- Rb₂KCoH₆ (Fm3̄m, #225): HISS computed smallest direct gap 5.399 eV
- GeSiCSn (Cm): HSE06 density of states within about 0.4 eV of the Fermi level 0.014 states/eV per atom
- PbF3 (Fm-3m): PBEsol volume 22.6 Å³/atom
- Hf₅Te₄(110) (I4/m, #87), film thickness 15.0 Å: PBEsol work function 3.54 eV
- Ag₅Al₆(001) (C2/m, #12), film thickness 13.3 Å: r2SCAN (remark: doubtful) density of states within about 0.2 eV of the Fermi level 0.379 states/eV per atom
- HfIrRhSn (I-4m2): MACE-MPA-0 (machine-learned potential) shear modulus (Hill average) 73.21 GPa, Young's modulus (Hill average) 195.5 GPa, elastic constant C11 268.5 GPa, elastic constant C12 161.3 GPa, elastic constant C13 158.4 GPa, elastic constant C33 286.5 GPa
- KNaRu₂O₆(001) (C2/c, #15), film thickness 13.7 Å: HSE06 (remark: not the ground state; doubtful) largest spin moment on one atom 0.639 μB
- CoTi₂S₄ (C2/m, #12): r2SCAN+rVV10 volume 15.4 Å³/atom
- ScFeCo2Sb2 (Pmn21): r2SCAN density of states within about 0.4 eV of the Fermi level 0.458 states/eV per atom, spin polarisation near the Fermi level 42.36 %, largest spin moment on one atom 3.087 μB
- 2H-SiC (P63mc), Ir substituting for Si, 2.78% Ir: PBEsol (remark: doubtful) net spin moment of the cell 1 μB, largest spin moment on one atom 0.235 μB
- Co₈N(111) (Fm3̄m, #225), film thickness 16.4 Å: r2SCAN magnetic moment 1.51 μB/atom
- RbLi2InCl6 (R-3), neutral H interstitial, 30-atom cell: HSE06 computed widest gap near the Fermi level 2.803 eV, computed gap between filled and empty levels 1.396 eV, net spin moment of the cell 1 μB, largest spin moment on one atom 0.323 μB
- ScHfPtPd (F4̄3m, #216), V_Sc⁰ center, 32-atom cell, chemical potentials of the pure elements: SevenNet-0 (machine-learned potential) formation energy 1.58 eV
- HfBr2I2 (P2/c), neutral Br vacancy, 30-atom cell, from the pure elements: r2SCAN+D3(BJ) formation energy 3.26 eV
- CdBr2 (P63mc), sheet, 4 layers: vdW-DF-cx ionization potential 7.31 eV
- Au₄InSb₃ (Cm, #8): PBEsol density 12.17 g/cm³, mean distance to the nearest neighbour 2.790 Å, lattice constant a 8.305 Å, lattice constant b 7.752 Å, lattice constant c 5.989 Å, β of the conventional cell 116.2 °
- Ba2PdPH (P21/m), (100) surface, 13.0 Å film: LDA electron affinity 1.72 eV
- Ni₂ZrGe₂ (P4/nmm, #129), Al_Ge center (5-fold site), site fraction 1/16: r2SCAN density of states within about 0.4 eV of the Fermi level 0.511 states/eV per atom
- TiIr, slab cut parallel to the (010) plane, film thickness ca. 8 Å, Miller indices {110} in the underlying tetragonal lattice, Co substitution at the outermost Ir positions: PBEsol work function 4.12 eV
- In2Al5GaTeSe3S4 (Cm): rVV10 formation energy -0.69 eV/atom
- Sc₆RuGe₂(101̄0) (P6̄2m, #189), film thickness 18.7 Å: N12 work function 2.72 eV
- Sr₂Zn₂GeSn (P6̄m2, #187): PBEsol density of states within about 0.4 eV of the Fermi level 0.310 states/eV per atom
- ScPdIn₂(110) (C2/m, #12), film thickness 9.0 Å: HSE06 density of states within about 0.2 eV of the Fermi level 0.462 states/eV per atom
- BaLaF5 (C2/c), Y substituting for Ba, 1 in 6: PBEsol substitution energy 2.72 eV
- Sc2ZnAl3 (Pmm2): HSE06 (remark: doubtful) density of states within about 0.4 eV of the Fermi level 0.395 states/eV per atom
- CuAl2-type Ta₂Ni: HSE12s density of states within about 0.4 eV of the Fermi level 0.713 states/eV per atom
- Ti₅Ni₇ (P3̄m1, #164): r2SCAN volume 12.8 Å³/atom
- Ba₃Ta₄O₁₂ (Im3̄m, #229), Sb_Ta center, site fraction 1/8: r2SCAN+SOC (remark: doubtful: it includes the strain energy of another functional's geometry) substitution energy 5.36 eV
- CsK2Br3 (Immm), (010) surface, 6.9 Å film: r2SCAN surface energy 0.10 J/m2
- 2H-MoS2 (P63/mmc): HSE06+D3(BJ) computed widest gap near the Fermi level 1.456 eV, computed gap between filled and empty levels 1.456 eV
- KAuSe(010) (Cmcm, #63), film thickness 16.3 Å: PBEsol electron affinity 2.62 eV
- titanium trisulphide (TiS₃), S_Ti⁰ center in a sheet, 32 atoms/cell: HSE06 height between the outermost atoms 5.797 Å, mean outward shift of the defect site's first shell of neighbours 0.101 Å, largest shift of a host atom 0.227 Å